Computed values

crystal, space group, system, functional, remark, result, experiment
rhombohedral silver antimony ditelluride, -, "Mg_Ag center, 1 out of 7", r²SCAN, -, length of lattice vector a 4.352 Å; unit cell dimension c 20.89 Å; average distance from the impurity site to the 6 nearest atoms 2.969 Å; relative variation of the volume per atom 0.840 %, -
orthorhombic Cd3CoSeS3, Amm2, -, PBE, doubtful, harmonic average of the effective mass of holes over crystal directions 0.281 m0, -
orthorhombic Hf2As2BrI, Pmm2, -, PBE+D3(BJ), -, length of lattice vector a 3.811 Å; lattice parameter b 5.282 Å; unit cell dimension c 8.036 Å; theoretical density 7.326 g/cm³; avg. NN distance r_NN 2.705 Å; average interlayer spacing 8.036 Å, -
MnP-type nickel monosilicide (001) surface, -, 11.0 Å thick, r²SCAN, -, density of states within about 0.2 eV of the Fermi energy 0.358 states/eV per atom, -
scheelite lanthanum orthoniobate (001) surface, -, 5.9 Å thick, PET-MAD-S 1.6 (machine-learned potential), -, surface energy σ 0.78 J/m2, -
monoclinic ordered Mg0.6Zn0.4O (100) surface, C2/m, 17.5 Å thick, rigid-ion Morse (force field), -, surface energy σ 2.78 J/m2, -
monoclinic SnSiGe2S4Se4, Pm, "neutral Sn_S center (next to 2 Ge and 1 Si), 24-atom supercell, elemental reference states", LDA, doubtful: it includes the strain energy of another functional's geometry, formation energy E_f 0.21 eV, -
tetragonal SiGe5 (100) surface, I-4m2, 8.0 Å thick hydrogen-passivated film, LDA, -, ionisation energy 4.14 eV, -
trigonal GeSi3C3Sn, P3m1, -, PET-OMat-S (machine-learned potential), -, Hill shear modulus 78.73 GPa; VRH Young's modulus 196.2 GPa; elastic constant C11 215.7 GPa; elastic constant C12 69.03 GPa; elastic constant C13 76.53 GPa; elastic constant C33 299.1 GPa, -
orthorhombic iron diantimonide (FeSb2), Pnnm, "(010) face, 9.6 Å thick", PBEsol, doubtful, avg. NN distance r_NN 2.480 Å; slab thickness between the outermost nuclei 8.422 Å; shortest nearest-neighbor distance 2.420 Å, -
orthorhombic Mo3ReS8, Imm2, -, GFN1-xTB (tight binding), doubtful: it relaxed to a cell whose proportions differ from the given one's by over 8%, density of states within about 0.4 eV of the Fermi energy 0.229 states/eV per atom; Hill shear modulus 19.44 GPa; VRH Young's modulus 51.81 GPa, -
trigonal SnGe2, P-3m1, -, SevenNet-l3i5 (machine-learned potential), -, mean atomic volume 27.4 Å³ per atom, -
orthorhombic Sc2AlAs3, Immm, -, PET-OMat-S (machine-learned potential), -, E_form -0.90 eV per atom, -
chalcopyrite cadmium germanium diphosphide (110) surface, -, 6.1 Å thick, PBEsol, -, surface energy σ 0.75 J/m2, -
hexagonal molybdenum monocarbide (MoC), P63/mmc, -, PET-OMat-S (machine-learned potential), -, mean atomic volume 10.5 Å³ per atom, -
rhombohedral ordered Zr0.5Ti0.5N, R-3m, "neutral N_i center, 28-atom supercell, elemental reference states", PBE, -, formation energy E_f 3.73 eV, -
high-temperature tetragonal niobyl phosphate, -, -, PBEsol, -, static ε_r 11.9, -
trigonal Sn3SSe5, P31m, "neutral H_i center, 27-atom supercell", r2SCAN+D3(BJ), -, largest displacement magnitude among host-lattice atoms 0.232 Å, -
Sr2ZrTiO6, Fm-3m, -, PBEsol, -, E_form -3.32 eV per atom, -
tetragonal Cu2TlSe2 (101) surface, I4/mmm, 7.3 Å thick, PBE, doubtful: it includes the strain energy of another functional's geometry, surface energy σ 0.34 J/m2, -
monoclinic YSc4N5, C2/m, -, PET-OMAD-S (machine-learned potential), -, Hill shear modulus 148.6 GPa; VRH Young's modulus 353.7 GPa, -
orthorhombic MnVO4, Cmmm, "neutral Mn_V center, 24-atom supercell", LDA, -, density of states within about 0.4 eV of the Fermi energy 0.481 states/eV per atom; spin polarization near the Fermi level -20.83 %; total spin magnetic moment of the cell 14.36 μ_B; largest atomic spin magnetic moment 2.466 μ_B, -
rock-salt CsCl, Fm-3m, "(001) surface, 3.4 Å film", r2SCAN+D3(BJ), -, ionisation energy 5.94 eV, CsCl (Pm-3m): ionisation energy = 7.71 eV (photoelectric threshold)
4H-Cu, P63/mmc, "(0001) surface, 4.1 Å film", LDA (VWN), -, density of states within about 0.2 eV of the Fermi energy 0.349 states/eV per atom, -
monoclinic TiPtSi2 (010) surface, P21/m, 7.4 Å thick, WC, -, WF 4.46 eV, -
monoclinic RuCoIrNiSi8, P2/m, -, PBEsol, -, E_form -0.48 eV per atom, -
triclinic TiMoWSnS8, P-1, -, r2SCAN+rVV10, doubtful: it includes the strain energy of another functional's geometry, excess enthalpy over a mechanical mixture of C2/m TiMo2SnS8 and C2/m TiW2SnS8 -1.841 meV/atom, -
Mg6S2Se3Te, P3m1, "neutral Mg vacancy (next to 3 Se and 1 Te), 48-atom cell, from the pure elements", LAK, doubtful: it includes the strain energy of another functional's geometry, formation energy E_f 4.79 eV, -
rhombohedral Y2ScInN4 (11-20) surface, R-3m, 6.7 Å thick, LDA, -, avg. NN distance r_NN 2.135 Å; slab thickness between the outermost nuclei 5.017 Å; shortest nearest-neighbor distance 2.035 Å, -
anhydrite II (anhydrous calcium sulfate), -, "Y_Ca center, 1 out of 8", r²SCAN, -, total spin magnetic moment of the cell 1 μ_B, -
PdSe2, Pa-3, -, optB86b-vdW, doubtful: it includes the strain energy of another functional's geometry, E_form -0.26 eV per atom, -
Li2ZnSi3, P3m1, "(11-20) surface, 8.1 Å film", PBEsol, doubtful: it includes the strain energy of another functional's geometry, surface energy σ 0.91 J/m2, -